First-principles data

Formula & Symmetry & System & Functional & Remark & Result \\
\hline
a free-standing (11-20) film of 6 cation layers cut from α (corundum, R-3c) Ga2O3 & - & indexed on a 5.0 × 5.0 × 13.4 Å cell, with 2 HF taken up on each face per 39 Å² cell & LDA on r2SCAN+rVV10 geometries & not checked against measurements & E$_{surf}$ (mean of both faces, relative to the crystal and free HF at 0 K) -0.10 J/m2; energy relative to the bulk β (C2/m) phase and free HF at 0 K -26.7 meV per cation; energy of the crystal that it was cut from relative to the bulk β (C2/m) phase -6.1 meV per cation; average adsorption energy E$_{ads}$ per HF molecule, referenced to the clean slab (negative if favourable) -2.251 eV \\
MoSi$_{2}$ & - & (1 1 $\bar{1}$) free surface, C11b structure, unreconstructed, vicinal to (110), second lowest-energy edge termination in PBEsol at midway chemical potentials, whose least coordinated atom is Si with 5 neighbours, stoichiometric & LDA on rescaled PBEsol geometries & not checked against measurements & E$_{surf}$ 2.74 J/m2 \\
TiSi2 & Fddd & (113) surface, outer planes as cut: Ti/Si/Si/Si at depths of 0.0/0.2/0.8/1.0 Å, axes: 4.8 × 8.3 × 8.5 Å & r2SCAN+rVV10//rev-vdW-DF2 & not checked against measurements & E$_{surf}$ 2.63 J/m2 \\
a free-standing (100) film of 6 cation layers cut from antipolar orthorhombic (Pbca) Hf0.5Zr0.5O2 & - & indexed on a 10.0 × 5.2 × 5.1 Å cell, Hf and Zr in alternate planes, at -1.5% biaxial strain, bare & PBEsol on r2SCAN+rVV10 geometries & not checked against measurements & E$_{surf}$ (mean of both faces, relative to the equally strained crystal) 1.95 J/m2; excess energy over the strain-free bulk monoclinic polymorph (P21/c) 579.1 meV per cation; relative energy of the identically strained bulk counterpart (unstrained monoclinic P21/c bulk taken as zero) 57.7 meV per cation; magnitude of the vacuum potential step across the slab 0.34 eV \\
free-standing (112) slab of tetragonal (P42/nmc) HfO$_{2}$ with 8 cation layers & - & ε$_{∥}$ = +1.5% (biaxial), both faces clean, (hkl) in the 3.6 × 3.6 × 5.2 Å setting & r2SCAN on r2SCAN+rVV10 geometries & not checked against measurements; it may have no barrier to the lower form; only metastable & E$_{surf}$ (mean of both faces, relative to the equally strained crystal) 1.81 J/m2; excess energy over the strain-free bulk monoclinic polymorph (P21/c) 684.9 meV per cation; magnitude of the vacuum potential step across the slab 0.80 eV \\
NiSi2 & Fm-3m & (111) surface, outer planes as cut: Ni/Si/Si/Ni at depths of 0.0/0.8/2.4/3.1 Å & optB88-vdW//rev-vdW-DF2 & not checked against measurements; in this method the crystal is unstable against its neighbouring phases & E$_{surf}$ (at mid-range chemical potentials) 1.79 J/m2 \\
RhSi(100) surface & Pnma, No. 62 & outer planes as cut: Si/Rh2/Si/Si at depths of 0.0/1.0/2.1/2.8 Å, axes: 5.6 × 3.1 × 6.4 Å & r2SCAN+rVV10//rev-vdW-DF2 & not checked against measurements & E$_{surf}$ 2.92 J/m2 \\
a free-standing (110) film of 8 cation layers cut from zinc blende (F-43m) GaN & - & indexed on a 4.5 × 4.5 × 4.5 Å cell, bare & r2SCAN on r2SCAN+rVV10 geometries & not checked against measurements & E$_{surf}$ (mean of both faces) 2.03 J/m2; energy relative to bulk wurtzite (P63mc) 467.3 meV per cation; energy of the crystal that it was cut from relative to the bulk wurtzite (P63mc) phase 13.8 meV per cation; magnitude of the vacuum potential step across the slab 0.00 eV \\
free-standing (0001) film of 8 cation layers cut from layered hexagonal (P63/mmc) AlN & - & clean slab, indexed to a 3.3 × 3.3 × 4.1 Å bulk cell & r2SCAN on r2SCAN+rVV10 geometries & not checked against measurements & E$_{surf}$ (mean of both faces) 0.96 J/m2; energy relative to bulk wurtzite (P63mc) 362.4 meV per cation; energy of the crystal that it was cut from relative to the bulk wurtzite (P63mc) phase 221.8 meV per cation; magnitude of the vacuum potential step across the slab 0.00 eV \\
Pt$_{2}$Si(103) surface & I4/mmm, No. 139 & outer planes as cut: Pt/Si/Pt/Pt at depths of 0.0/0.4/0.9/1.8 Å, axes: 4.0 × 4.0 × 6.0 Å & RPBE//rev-vdW-DF2 & not checked against measurements & E$_{surf}$ 1.40 J/m2 \\
CoSi(201) surface & P2$_{1}$3, No. 198 & outer planes as cut: Co/Co/Co/Si at depths of 0.0/0.4/0.6/0.8 Å & RPBE//rev-vdW-DF2 & not checked against measurements & E$_{surf}$ (at mid-range chemical potentials) 2.41 J/m2 \\
free-standing (0001) film of 6 cation layers cut from layered hexagonal (P63/mmc) ZnO & - & clean slab, indexed to a 3.4 × 3.4 × 4.4 Å bulk cell & r2SCAN on r2SCAN+rVV10 geometries & not checked against measurements & E$_{surf}$ (mean of both faces) 0.54 J/m2; energy relative to bulk wurtzite (P63mc) 231.9 meV per cation; energy of the crystal that it was cut from relative to the bulk wurtzite (P63mc) phase 118.4 meV per cation; magnitude of the vacuum potential step across the slab 0.02 eV \\